[DFT-HSE06] TiAuAl₂ (P4/mmm), neutral V_Al defect, vs. pure elements, 32 atoms/cell (remark: doubtful: it includes the strain energy of another functional's geometry): formation energy E_f = 2.3 eV
[WC] HfCo₂ (Fd3̄m), neutral Co_Hf defect, 24-atom host supercell, Hf-rich regime (remark: doubtful: it includes the strain energy of another functional's geometry): formation energy E_f = 1.9 eV
[HSE12] Mn₃ZnC₂ (P6₃/mmc), neutral C_Zn defect, 48-site supercell: electronic density of states near the Fermi level (within about 0.4 eV) = 0.230 states/eV per atom, spin polarization P close to the Fermi level = -6.60 %, net spin magnetization integrated over the cell = 63.89 Bohr magnetons, maximum local spin moment = 3.044 Bohr magnetons
[DFT-PBEsol] CsKMnCl₄Br₂ (I4̄m2): magnetization M = 0.3 μ_B/atom
[DFT-PBEsol] NaAcPb₂S₄ (I4/mmm): atomic volume = 26 Å³/atom
[MACE-MPA-0 (machine-learned potential)] YNi₂GeP (I4mm), Si_Ge defect, 1 out of 5: energy of substitution = -0.4 eV
[PET-OMat-S (machine-learned potential)] CsVN2 (Fd-3m), Ta substituting for V, 1 in 8: energy of substitution = -0.6 eV
[DFT-HSE06] Sc₃VRu₄ (P4/mmm), (110) surface plane, 6.6 Å slab: electronic density of states near the Fermi level (within about 0.2 eV) = 0.631 states/eV per atom
[DFT-r2SCAN] CsAuS2 (P4/mbm): formation energy from the elements = -0.7 eV per atom
[HSE12s] HfMoSn₂Se₈ (C2/m), free-standing 2D crystal, layer count 1 (remark: not the ground state; doubtful: this k-mesh is coarse for a metal): electron work function = 6.2 eV
[SevenNet-l3i5 (machine-learned potential)] CrSeI (P2₁/m), Sb_Se defect, 1 out of 8 (remark: doubtful: it includes the strain energy of another functional's geometry): energy of substitution = 1.6 eV
[r2SCAN+rVV10] Ge4Bi3InTe10 (Pm), neutral Bi vacancy (site 3 of 3), 36-atom cell: electronic density of states near the Fermi level (within about 0.4 eV) = 0.315 states/eV per atom